First-principles data

We ran SevenNet-l3i5 (machine-learned potential) on RhNiAl2 in Fm-3m and found that its shear modulus (Hill average) is 35.51 GPa, its Young's modulus (Hill average) is 99.55 GPa, its energy relative to the P4/mmm structure is -26.44 meV/atom and its Poisson's ratio (Hill average) is 0.402.
We ran r2SCAN on ordered Ge0.5Si3.5C in R3m (pressure: 4 GPa) and found that its lowest optical phonon at the zone centre (negative if imaginary) is 82.94 cm⁻¹.